First-principles data

Calculations on a Ba substitutional on K (Ba_K) in Ti2Pb2K2O7 (P-3, no. 147) with the study of a defect (r²SCAN, against HSE06's band edges, with one trapped carrier's self-interaction removed) yield an energy of formation of the defect with the Fermi energy at the gap centre, in the growth limit that favours it of -0.11 eV. Calculations on Ag vacancy in Ag2AlBO4 (I-4) with the study of a defect (r²SCAN, against HSE06's band edges, with one trapped carrier's self-interaction removed) yield an energy of formation of the defect with the Fermi energy at the gap centre, in the growth limit that favours it of 0.47 eV. Calculations on a P substitutional on S (P_S) in AgYS2 (R-3m, no. 166) with the study of a defect (r²SCAN, against HSE06's band edges) yield an energy of formation of the defect with the Fermi energy at the gap centre, in the growth limit that favours it of 3.01 eV. Calculations on an Ag interstitial defect (Ag_i) in baddeleyite titanium dioxide with the study of a defect (r²SCAN, against HSE06's band edges) yield an energy of formation of the defect with the Fermi energy at the gap centre, in the growth limit that favours it of 4.63 eV and an interstitial incorporation energy of silver from its elemental phase, with the Fermi level at the centre of the band gap of 4.63 eV. Calculations on Ag on Sr's site in BaSr2O3 (P-3m1) with the study of a defect (r²SCAN, against HSE06's band edges, with one trapped carrier's self-interaction removed) yield an energy of formation of the defect with the Fermi energy at the gap centre, in the growth limit that favours it of 0.82 eV. Calculations on a N substitutional on O (N_O) in Zr2La2O5SeS (Cmcm, no. 63) with the study of a defect (r²SCAN, against HSE06's band edges, with one trapped carrier's self-interaction removed) yield an energy of formation of the defect with the Fermi energy at the gap centre, in the growth limit that favours it of 0.67 eV. With the study of a defect (r²SCAN+rVV10, against HSE06's band edges, with one trapped carrier's self-interaction removed), we obtain for Te on I's site in Ge3I4Br2 (P-3m1) an energy of formation of the defect with the Fermi energy at the gap centre, in the growth limit that favours it of 0.10 eV. With the study of a defect (r²SCAN+rVV10, against HSE06's band edges, with one trapped carrier's self-interaction removed), we obtain for a Sb substitutional on Te (Sb_Te) in cadmium telluride (CdTe) an energy of formation of the defect with the Fermi energy at the gap centre, in the growth limit that favours it of 0.65 eV.